Calculated properties

Crystal & Space group & Functional & ΔE relative to P42/m [meV/atom] \\
\hline
OPt & #186 & MACE-MPA-0 (machine-learned potential) & 375.3 \\